DFT results

crystal	space group	theory	remark	net spin moment [Bohr magnetons per atom]
yttrium sesquitelluride	C2/m, no. 12	r2SCAN+D4	-	0.0
MgBi₂S₄	Fd3̄m, no. 227	HSE	-	0.0
Y₂CSe	P6₃/mmc, no. 194	r²SCAN	-	0.0
GaTaNa₁₀P₆	Pc, no. 7	r²SCAN	-	0.0
BeZnCd₂Te₄	I4̄, no. 82	r²SCAN	-	0.0
MnGd₁₆Si₇O₄₀	P1, no. 1	r²SCAN	the magnetic order is undecided	0.5
TaNiPd2	I4/mmm	LDA	-	0.0
Lu2CdSe4	Pnma	r2SCAN+rVV10	-	0.0